C5H10N2O8Zn in P-1 | r²SCAN+rVV10 | energy above the ground-state hull: 120 meV atom⁻¹ | atomisation energy per atom: 4.53 eV/atom | theoretical density: 2.02 g/cm³